Simulation summary

Formula & Space group & Functional & K$_{0}$ [GPa] \\
\hline
YOs2Si2 & I4/mmm & r²SCAN & 176 \\
Ba$_{4}$Ta$_{25}$O$_{40}$ & #10 & r²SCAN & 200 \\
HfTi$_{2}$N$_{4}$ & #227 & r²SCAN & 239 \\
LiVSiO$_{4}$ & #63 & r2SCAN+U & 158 \\
Zr$_{3}$AlO & #221 & GGA-PBEsol & 147 \\
CaVO$_{2}$ & #227 & r2SCAN+U & 147 \\
Ni$_{2}$Se$_{3}$ & #163 & r²SCAN & 67 \\
In$_{3}$Se$_{4}$ & #166 & GGA-PBEsol & 33 \\
trirutile V$_{2}$WO$_{6}$ & - & r²SCAN & 223 \\
quartz-type GaPO$_{4}$ & - & r²SCAN & 42 \\
YMoN2 & P-1 & r²SCAN & 235 \\
L12 ScGa3 & Pm-3m & r²SCAN & 83 \\